Simulation summary

According to r2SCAN, AgCo8 (space group I4/mmm) has a theoretical band gap of 0.00 eV.